DFT results

With HSE, we obtain for Mo-site Mn paired with a neighbouring Te vacancy in free-standing ML 2H-MoTe2 (remark: such sites, shapes and spins missed their lab check) a dNN(Mn–Te), q = -2 of 2.60 Å and a Bader net charge on manganese in charge state -2 of 0.81 e.